Simulation summary

formula, symmetry, system, method, remark, midgap formation energy [eV], favoured charge state with the Fermi energy at the middle of the band gap [e]
cristobalite-like GeSe2, I-42d, "P on Se's site, with the pure elements as reservoirs", rev-vdW-DF2 with HSE06 band edges, not checked against measurements, 1.34, -1
hawleyite (cadmium monosulfide), -, "C at the Cd position (C_{Cd}), chemical potentials referenced to the elemental phases", r2SCAN with HSE06 band edges, not checked against measurements, 5.72, 1